{"compound": "C₃H₇CoNO₇", "space_group": "P2₁2₁2₁, No. 19", "method": "HSE", "calculated lowest direct bandgap [eV]": 4.80}
{"compound": "Ba4SnP", "space_group": "C2/c", "method": "r²SCAN", "formation energy per atom [eV/atom]": -0.84}